DFT results

paulmooreite (As2O5Pb2) was studied in r²SCAN, where its mean Bader effective charge QB of Pb equals 1.40 e, its mean Bader effective charge QB of As equals 1.72 e and its mean Bader effective charge QB of O equals -1.25 e. intermetallic LaPtCuGa2 [P4/nmm] was studied in r²SCAN, where its mean Bader effective charge QB of La equals 1.57 e, its mean Bader effective charge QB of Pt equals -0.95 e, its mean Bader effective charge QB of Cu equals -0.64 e and its mean Bader effective charge QB of Ga equals 0.02 e. lanthanum silver antimonide (La4Ag3Sb8) [I-42m] was studied in r2SCAN+rVV10, where its mean Bader effective charge QB of La equals 1.52 e, its mean Bader effective charge QB of Ag equals -0.25 e and its mean Bader effective charge QB of Sb equals -0.66 e. Within r²SCAN, intermetallic Sr4Ni [Pm-3m] is found to have a mean Bader effective charge QB of Sr of 0.62 e and a mean Bader effective charge QB of Ni of -2.48 e. Within r²SCAN, CaCuGa2Al [I-4m2] is found to have a mean Bader effective charge QB of Ca of 1.38 e, a mean Bader effective charge QB of Cu of -0.43 e, a mean Bader effective charge QB of Ga of -1.16 e and a mean Bader effective charge QB of Al of 1.36 e. intermetallic Ni3Pd2Pt6 [P-1] was studied in r²SCAN, where its mean Bader effective charge QB of Ni equals 0.47 e, its mean Bader effective charge QB of Pd equals 0.00 e and its mean Bader effective charge QB of Pt equals -0.24 e. intermetallic Zr4RuRh3 [I4/mmm] was studied in r²SCAN, where its mean Bader effective charge QB of Zr equals 1.56 e, its mean Bader effective charge QB of Ru equals -1.54 e and its mean Bader effective charge QB of Rh equals -1.57 e. radium scandium sulfide (Ra3Sc2S6) [I4/mmm] was studied in r2SCAN+rVV10, where its mean Bader effective charge QB of Ra equals 1.54 e, its mean Bader effective charge QB of Sc equals 1.82 e and its mean Bader effective charge QB of S equals -1.38 e. AcO6TeTl [P-31c] was studied in r²SCAN, where its mean Bader effective charge QB of Tl equals 1.66 e, its mean Bader effective charge QB of Ac equals 2.43 e, its mean Bader effective charge QB of Te equals 3.42 e and its mean Bader effective charge QB of O equals -1.25 e. Ba9O24Sc2Si6 [R-3] was studied in r²SCAN, where its mean Bader effective charge QB of Ba equals 1.61 e, its mean Bader effective charge QB of Sc equals 2.15 e, its mean Bader effective charge QB of Si equals 3.29 e and its mean Bader effective charge QB of O equals -1.61 e. Within r²SCAN, B3H12Pa [Fm-3c] is found to have a mean Bader effective charge QB of Pa of 2.15 e, a mean Bader effective charge QB of B of 1.79 e and a mean Bader effective charge QB of H of -0.63 e. Within r²SCAN, intermetallic MgNiIn4 [Cmcm] is found to have a mean Bader effective charge QB of Mg of 1.50 e, a mean Bader effective charge QB of Ni of -0.95 e and a mean Bader effective charge QB of In of -0.14 e. C3H10CaCl2N2O4 [P-1] was studied in r2SCAN+rVV10, where its mean Bader effective charge QB of Ca equals 1.66 e, its mean Bader effective charge QB of C equals 1.02 e, its mean Bader effective charge QB of O equals -1.29 e, its mean Bader effective charge QB of N equals -1.32 e, its mean Bader effective charge QB of H equals 0.46 e and its mean Bader effective charge QB of Cl equals -0.77 e. calcium bismuth oxide (CaBi2O4) [Imma] was studied in r²SCAN, where its mean Bader effective charge QB of Ca equals 1.58 e, its mean Bader effective charge QB of Bi equals 1.85 e and its mean Bader effective charge QB of O equals -1.32 e. LiTcO4·3H2O [P6_3mc] was studied in r2SCAN+rVV10, where its mean Bader effective charge QB of Li equals 0.91 e, its mean Bader effective charge QB of Tc equals 2.59 e, its mean Bader effective charge QB of O equals -1.03 e and its mean Bader effective charge QB of H equals 0.62 e. GeS4Y6 [Cmcm] was studied in r²SCAN, where its mean Bader effective charge QB of Y equals 1.55 e, its mean Bader effective charge QB of Ge equals -2.34 e and its mean Bader effective charge QB of S equals -1.73 e.